Calculated properties

r2SCAN meta-GGA run on boron-doped HfO2, antipolar orthorhombic phase (Pbca), 6.25% of cation sites doped, 1.56% of oxygen sites vacant as compensation, 0 GPa, Hf30B2O63 quasirandom supercell, single configuration (remark: not checked against measurements) finished: pseudocubic lattice parameter, shortest axis = 5.040 Å, intermediate pseudocubic lattice parameter = 5.043 Å, long-axis lattice parameter of the pseudocubic cell = 5.213 Å
r2SCAN meta-GGA run on P21/c-phase HfO2 with 12.5% of the cation sites taken by Nb and 6.25% of the anion sites taken by N, 0 GPa, Hf28Nb4O60N4 quasirandom supercell, single configuration (remark: not checked against measurements) finished: pseudocubic lattice parameter, shortest axis = 5.097 Å, intermediate pseudocubic lattice parameter = 5.161 Å, long-axis lattice parameter of the pseudocubic cell = 5.291 Å
r2SCAN+rVV10 run on monoclinic P21/c Hf0.5Zr0.5O2 co-doped with La (12.5%) and Ta (12.5%) on the cation sublattice, 0 GPa, Hf12Zr12La4Ta4O64 quasirandom supercell, single configuration (remark: not checked against measurements) finished: pseudocubic lattice parameter, shortest axis = 5.154 Å, intermediate pseudocubic lattice parameter = 5.276 Å, long-axis lattice parameter of the pseudocubic cell = 5.282 Å
GGA-PBEsol run on antipolar orthorhombic (Pbca) HfO2 with Ba on 3.12% of the cation sites and compensating vacancies on 1.56% of the O sites, clamped to the polar phase's (111) plane at -1% biaxial strain, in its own lowest orientation, one quasi-random Hf31BaO63 cell (remark: not checked against measurements) finished: pseudocubic lattice parameter, shortest axis = 4.988 Å, intermediate pseudocubic lattice parameter = 5.062 Å, long-axis lattice parameter of the pseudocubic cell = 5.224 Å
HSE06 hybrid DFT run on tetragonal (P42/nmc) HfO2 with Y on 6.25% of the cation sites and compensating vacancies on 1.56% of the O sites, stress-free, one quasi-random Hf30Y2O63 cell (remark: not checked against measurements; the tetragonal cell is distorted, and is tetragonal only on average) finished: pseudocubic lattice parameter, shortest axis = 5.080 Å, intermediate pseudocubic lattice parameter = 5.101 Å, long-axis lattice parameter of the pseudocubic cell = 5.179 Å
HSE06 hybrid DFT run on tetragonal (P42/nmc) HfO2 with Gd on 6.25% of the cation sites and Ta on 6.25% of the cation sites, stress-free, one quasi-random Hf28Gd2Ta2O64 cell (remark: not checked against measurements; the tetragonal cell is distorted, and is tetragonal only on average) finished: pseudocubic lattice parameter, shortest axis = 5.083 Å, intermediate pseudocubic lattice parameter = 5.101 Å, long-axis lattice parameter of the pseudocubic cell = 5.228 Å
HSE06 hybrid DFT run on monoclinic (P21/c) ZrO2 with La on 6.25% of the cation sites, Gd on 6.25% of the cation sites and compensating vacancies on 3.12% of the O sites, stress-free, one quasi-random Zr28La2Gd2O62 cell (remark: not checked against measurements) finished: pseudocubic lattice parameter, shortest axis = 5.203 Å, intermediate pseudocubic lattice parameter = 5.246 Å, long-axis lattice parameter of the pseudocubic cell = 5.344 Å
r2SCAN meta-GGA run on monoclinic P21/c HfO2 with 6.25% cation-site La doping and 1.56% of O sites vacant for charge compensation, epitaxially strained to the (001) plane of the polar phase at -1% biaxial strain, in its own lowest-energy orientation, single Hf30La2O63 SQS (remark: not checked against measurements) finished: pseudocubic lattice parameter, shortest axis = 5.006 Å, intermediate pseudocubic lattice parameter = 5.228 Å, long-axis lattice parameter of the pseudocubic cell = 5.336 Å
r2SCAN+rVV10 run on charge-compensated Gd-doped tetragonal ZrO2 (P42/nmc) with Gd on 12.5% of cation sites and vacancies on 3.12% of O sites, epitaxially strained to the (111) plane of the polar phase at -2% biaxial strain, in its own lowest-energy orientation, single Zr28Gd4O62 SQS (remark: not checked against measurements; the tetragonal cell is distorted, and is tetragonal only on average) finished: pseudocubic lattice parameter, shortest axis = 5.125 Å, intermediate pseudocubic lattice parameter = 5.142 Å, long-axis lattice parameter of the pseudocubic cell = 5.144 Å
r2SCAN meta-GGA run on tetragonal (P42/nmc) Hf0.5Zr0.5O2 with uncompensated vacancies on 1.56% of the O sites, clamped to the polar phase's (111) plane at +2% biaxial strain, in its own lowest orientation, one quasi-random Hf16Zr16O63 cell (remark: not checked against measurements; the tetragonal cell is distorted, and is tetragonal only on average) finished: pseudocubic lattice parameter, shortest axis = 5.102 Å, intermediate pseudocubic lattice parameter = 5.109 Å, long-axis lattice parameter of the pseudocubic cell = 5.257 Å
GGA-PBEsol run on monoclinic P21/c Hf0.5Zr0.5O2 with 6.25% cation-site Dy doping and 1.56% of O sites vacant for charge compensation, 0 GPa, Hf15Zr15Dy2O63 quasirandom supercell, single configuration (remark: not checked against measurements) finished: pseudocubic lattice parameter, shortest axis = 5.148 Å, intermediate pseudocubic lattice parameter = 5.201 Å, long-axis lattice parameter of the pseudocubic cell = 5.310 Å
DFT-LDA run on P42/nmc-phase ZrO2 with 3.12% O-site vacancies left uncompensated, lattice-matched to the (111) plane of the polar phase at +2% biaxial strain, in its own lowest-energy orientation, Zr32O62 supercell (remark: not checked against measurements) finished: pseudocubic lattice parameter, shortest axis = 5.061 Å, intermediate pseudocubic lattice parameter = 5.062 Å, long-axis lattice parameter of the pseudocubic cell = 5.160 Å